Computed values

We ran r2SCAN meta-GGA on cadmium metaniobate (CdNb2O6) (space group #12) (-2.4% biaxial strain in the (001) plane) and found that its photon energy at which the absorption coefficient reaches 10 μm⁻¹ is 4.585 eV, its reflectance at 589 nm is 14.66 %, its refractive index at a wavelength of 589 nm is 2.241, its k at 589 nm is 0.000, its refractive index at a wavelength of 193 nm is 2.142 and its k at 193 nm is 1.446. When Ga4Al4P5As3 (space group Pmm2) is calculated with M11-L, the photon energy at which the absorption coefficient reaches 10 μm⁻¹ is 2.911 eV, the reflectance at 589 nm is 29.22 %, the refractive index at a wavelength of 589 nm is 3.352, the k at 589 nm is 0.049, the refractive index at a wavelength of 193 nm is 1.661 and the k at 193 nm is 2.784. When Hf2PtS6 (space group #148) (at 2 GPa) is calculated with OFR2, the photon energy at which the absorption coefficient reaches 10 μm⁻¹ is 1.619 eV, the reflectance at 589 nm is 36.66 %, the refractive index at a wavelength of 193 nm is 2.119 and the k at 193 nm is 1.585. We ran HSE06 hybrid DFT on Ba2CdSe2F2 (space group P-4m2) (+1.2% shear strain between [100] and [001]) and found that its photon energy at which the absorption coefficient reaches 10 μm⁻¹ is 3.889 eV, its reflectance at 589 nm is 13.89 %, its refractive index at a wavelength of 589 nm is 2.188, its k at 589 nm is 0.000, its refractive index at a wavelength of 193 nm is 2.212 and its k at 193 nm is 1.535. We ran r2SCAN meta-GGA on ZrRuFeGe (space group #216) and found that its photon energy at which the absorption coefficient reaches 10 μm⁻¹ is 1.104 eV, its reflectance at 589 nm is 54.38 %, its refractive index at a wavelength of 589 nm is 5.700, its k at 589 nm is 2.256, its refractive index at a wavelength of 193 nm is 1.556 and its k at 193 nm is 2.325. When Mg2ZrTiO6 (space group #146) is calculated with HSE06 hybrid DFT, the photon energy at which the absorption coefficient reaches 10 μm⁻¹ is 5.453 eV, the reflectance at 589 nm is 11.71 %, the refractive index at a wavelength of 589 nm is 2.041, the k at 589 nm is 0.000, the refractive index at a wavelength of 193 nm is 2.219 and the k at 193 nm is 0.903. When SiC2N4 (space group #224) (+3.6% biaxial strain in the (111) plane) is calculated with evGW@r2SCAN, the photon energy at which the absorption coefficient reaches 10 μm⁻¹ is 8.224 eV, the reflectance at 589 nm is 4.150 %, the refractive index at a wavelength of 589 nm is 1.512, the k at 589 nm is 0.000, the refractive index at a wavelength of 193 nm is 1.715 and the k at 193 nm is 0.000. We ran r2SCAN meta-GGA on K2HfHF5 (space group #38) (at 8 GPa) and found that its photon energy at which the absorption coefficient reaches 10 μm⁻¹ is 6.156 eV, its reflectance at 589 nm is 5.945 %, its refractive index at a wavelength of 589 nm is 1.645, its k at 589 nm is 0.000, its refractive index at a wavelength of 193 nm is 2.112 and its k at 193 nm is 0.467. When Ba2Bi2O7 (space group #12) is calculated with r2SCAN meta-GGA, the photon energy at which the absorption coefficient reaches 10 μm⁻¹ is 2.132 eV, the reflectance at 589 nm is 20.54 %, the refractive index at a wavelength of 589 nm is 2.580, the k at 589 nm is 0.413, the refractive index at a wavelength of 193 nm is 1.692 and the k at 193 nm is 0.406. Measurements on unstrained GaSe (phase not stated) find a refractive index of 2.94 (at 589 nm). When beta-GaSe (space group P63/mmc) (+0.5% uniaxial strain along [0001]) is calculated with B3LYP, the photon energy at which the absorption coefficient reaches 10 μm⁻¹ is 3.831 eV, the reflectance at 589 nm is 22.01 %, the refractive index at a wavelength of 589 nm is 2.768, the k at 589 nm is 0.001, the refractive index at a wavelength of 193 nm is 2.007 and the k at 193 nm is 2.111. We ran rev-vdW-DF2 on CN2OSe2 (space group #19) and found that its photon energy at which the absorption coefficient reaches 10 μm⁻¹ is 1.658 eV, its reflectance at 589 nm is 34.72 %, its refractive index at a wavelength of 589 nm is 2.188, its k at 589 nm is 1.801, its refractive index at a wavelength of 193 nm is 1.901 and its k at 193 nm is 0.892. When CaLaBiZrO6 (space group R3) is calculated with DFT (PBEsol), the photon energy at which the absorption coefficient reaches 10 μm⁻¹ is 3.856 eV, the reflectance at 589 nm is 17.16 %, the refractive index at a wavelength of 589 nm is 2.415, the k at 589 nm is 0.000, the refractive index at a wavelength of 193 nm is 2.061 and the k at 193 nm is 1.686. When Ba2Sc2O5 (space group Pbam) is calculated with HSE06 hybrid DFT, the photon energy at which the absorption coefficient reaches 10 μm⁻¹ is 5.952 eV, the reflectance at 589 nm is 10.37 %, the refractive index at a wavelength of 589 nm is 1.950, the k at 589 nm is 0.000, the refractive index at a wavelength of 193 nm is 2.604 and the k at 193 nm is 0.293. When Mg2Nb2O7 (space group #12) is calculated with DD-r2SCANH, the photon energy at which the absorption coefficient reaches 10 μm⁻¹ is 6.736 eV, the reflectance at 589 nm is 8.571 %, the refractive index at a wavelength of 589 nm is 1.828, the k at 589 nm is 0.000, the refractive index at a wavelength of 193 nm is 2.309 and the k at 193 nm is 0.013. When MgCdZnSe3 (space group #186) is calculated with HSE06 hybrid DFT, the photon energy at which the absorption coefficient reaches 10 μm⁻¹ is 3.702 eV, the reflectance at 589 nm is 17.62 %, the refractive index at a wavelength of 589 nm is 2.447, the k at 589 nm is 0.006, the refractive index at a wavelength of 193 nm is 2.331 and the k at 193 nm is 1.381. In experiments on unstrained SeO2 (P42/mbc), the refractive index is 1.76 (at 589 nm). When selenium dioxide (SeO2) (space group #26) (+0.75% biaxial strain in the (100) plane) is calculated with r2SCAN+D3(BJ), the photon energy at which the absorption coefficient reaches 10 μm⁻¹ is 4.464 eV, the reflectance at 589 nm is 13.45 %, the refractive index at a wavelength of 589 nm is 2.158, the k at 589 nm is 0.000, the refractive index at a wavelength of 193 nm is 2.239 and the k at 193 nm is 1.359.